With r²SCAN ΔSCF on r²SCAN+rVV10 geometries, we obtain for a C atom (in C2H5OSi; bonded to 2 H, O and C) of the adsorbed product of the step O-H* + (O)2Si(OEt)2* → (O)3Si(OEt)* + EtOH (earlier: Si(OEt)4 binds at O-H and loses OEt as EtOH, then the grafted group loses OEt as EtOH to another O-H) on amorphous SiO$_{2}$ with a surface OH density of 4.1 nm⁻² (coverage 0.69 per nm²) (remark: not checked against measurements; one small patch, and a learned potential made the glass; the surface is metastable, as it has a lower form; the product may have lower forms) a C 1s binding energy shift relative to the C bonded to 2 H, O and C in Si(OEt)4 vapor of 0.00 eV, an initial-state part of the C 1s shift (relative to C bonded to 2 H, O and C in gaseous Si(OEt)4) of 0.48 eV and a final-state (screening) part of the C 1s shift (relative to C bonded to 2 H, O and C in gaseous Si(OEt)4) of -0.48 eV.

With PBEsol ΔSCF on r²SCAN+rVV10 geometries, we obtain for a C atom (in C9H21O3Ti; bonded to H, O and 2 C; one of 3 alike) of reacted Ti(OiPr)4 (split into C9H21O3Ti (on Mo and O) and C3H7O (on Mo)) on Mo(110) with one threefold-site O atom per two top-layer Mo atoms (2×1 periodicity) (coverage 0.55 per nm²) (remark: not checked against measurements; other products may be lower) a core-level C 1s binding-energy shift (relative to C bonded to H, O and 2 C in gaseous Ti(OiPr)4, after adding the adsorbate-free surface's work function) of -0.57 eV.

With PBEsol ΔSCF on r²SCAN geometries, we obtain for the Cd$_{C}$ defect in cubic C (Fd$\bar{3}$m) (charge -2, atom: C with 3 C at 1.48 Å and 1 Cd at 1.92 Å, 1.9 Å from the defect) (remark: such values missed their lab check; one k-point can split like atoms by about 0.3 eV) a C 1s BE shift vs. pristine crystal of -4.19 eV.

With HSE06 ΔSCF on r²SCAN+rVV10 geometries, we obtain for a C atom (in a molecule with no bond to the surface; bonded to 3 H and C) of intact adsorbed BuNH2 on hydroxylated α-Al$_{2}$O$_{3}$ (0001) facet with bridge-bonded OH at a surface concentration of 15.3/nm² (coverage 0.73 per nm²) (remark: not checked against measurements) a core-level C 1s binding-energy shift (relative to C bonded to 3 H and C in gaseous BuNH2) of -0.83 eV.

Calculations on a C atom (in C5H7O2; bonded to O and 3 C; one of 2 alike) of reacted acetylacetone (enol) (split into C5H7O2 (on C and Si) and H (on C)) on bare 4H-SiC(11-20) (coverage 0.93 per nm²) with PBEsol ΔSCF on r²SCAN+rVV10 geometries (remark: not checked against measurements; other products may be lower) yield a ΔE$_{B}$(C 1s) relative to C bonded to O and 2 C in the free Hacac molecule, C–O 1.25 Å, C–C 1.43–1.50 Å of -1.63 eV.

With PBEsol ΔSCF on r²SCAN+rVV10 geometries, we obtain for a C atom (bonded to 2 H, C and Al) of intact adsorbed AlEt3 on structurally distorted (100)-oriented cubic TaN with a bare surface (coverage 0.65 per nm²) (remark: not checked against measurements; the thin slab distorts; the surface is metastable, as it has a lower form; the slab is probably too thin, so it may be 0.4 eV off; the hole is probably overscreened in this small cell) a core-level C 1s binding-energy shift (relative to C bonded to 2 H, C and Al in gaseous AlEt3, after adding the adsorbate-free surface's work function) of -1.50 eV.

Calculations on a C atom (in CHO2; bonded to H and 2 O) of the adsorbed product of the step OH* + HCOOH → O2CH* + H2O on hydroxylated anatase TiO$_{2}$(001) at a terminal OH coverage of 4.7 nm⁻² (coverage 0.78 per nm²) with r²SCAN ΔSCF on r²SCAN+rVV10 geometries (remark: not checked against measurements; the real surface's full reconstruction is left out; the product may have lower forms; less sure, as electrons probably drifted into a level that the hole pulls down) yield a shift in carbon 1s binding energy from that of carbon bonded to H and 2 O in HCOOH vapour of -1.03 eV and a carbon 1s shift, final-state (screening) part, relative to C bonded to H and 2 O in gaseous HCOOH of -2.26 eV.

Calculations on a C atom (in C2H6Ga; bonded to 3 H and Ga; one of 2 alike) of the adsorbed product of the step O-H* + GaMe3 → O-GaMe2* + CH4 on hydroxylated m-ZrO$_{2}$($\bar{1}$11) at a bridging OH coverage of 4.5 nm⁻² (coverage 0.75 per nm²) with PBEsol ΔSCF on r²SCAN+rVV10 geometries (remark: not checked against measurements; the product may have lower forms) yield a C 1s XPS chemical shift vs. gas-phase Ga(CH3)3 (C bonded to 3 H and Ga) of -1.22 eV.

With HSE06 ΔSCF on r²SCAN+rVV10 geometries, we obtain for a C atom (bonded to 3 H and C; one of 8 alike) of intact adsorbed Ti(OiPr)4 on hydroxyl-covered monoclinic HfO$_{2}$($\bar{1}$11) with OH densities of 2.3 nm⁻² (terminal) and 2.3 nm⁻² (bridging) (coverage 0.57 per nm²) (remark: not checked against measurements) a core-level C 1s binding-energy shift (relative to C bonded to 3 H and C in gaseous Ti(OiPr)4) of -0.46 eV.

With r²SCAN ΔSCF on r²SCAN+rVV10 geometries, we obtain for a C atom (in C4H11NSi; bonded to 2 H, N and C; one of 2 alike) of reacted SiH3(NEt2) (split into C4H11NSi (on O and Ru) and 2 × H (on Ru)) on Ru(0001), with a quarter layer of O in hcp hollows (2×2) (coverage 0.99 per nm²) (remark: not checked against measurements; other products may be lower) a core-level C 1s binding-energy shift (relative to C bonded to 2 H, N and C in gaseous SiH3(NEt2), after adding the adsorbate-free surface's work function) of -0.85 eV, an initial-state part of the C 1s shift (relative to C bonded to 2 H, N and C in gaseous SiH3(NEt2), after adding the adsorbate-free surface's work function) of 1.36 eV and a final-state (screening) part of the C 1s shift (relative to C bonded to 2 H, N and C in gaseous SiH3(NEt2), after adding the adsorbate-free surface's work function) of -2.21 eV.

Calculations on a C atom (in C4H10AlO; bonded to 3 H and C; one of 2 alike) of the adsorbed product of the step O-H* + AlMe2(OiPr) → O-AlMe(OiPr)* + CH4 on hydroxylated wurtzite ZnO(10$\bar{1}$0) with 3.0 terminal OH, 3.0 bridging OH and 3.0 H$_{2}$O per nm² (coverage 0.75 per nm²) with PBEsol ΔSCF on r²SCAN+rVV10 geometries (remark: not checked against measurements; the product may have lower forms) yield a C 1s ΔBE relative to C bound to 3 H and C in gas-phase DMAI of -1.06 eV.

Calculations on a C atom (in C6H18N3Sn; bonded to 3 H and N; one of 6 alike) of the adsorbed product of the step O-H* + Sn(NMe2)4 → O-Sn(NMe2)3* + HNMe2 on Ge(100)-(2×1) slab with one OH at the same end of every dimer in a row and one H at the opposite end (coverage 0.78 per nm²) with PBEsol ΔSCF on r²SCAN+rVV10 geometries (remark: not checked against measurements; the product may have lower forms) yield a C 1s CLS w.r.t. C coordinated to 3 H and 1 N in a free Sn(NMe2)4 molecule of -0.70 eV.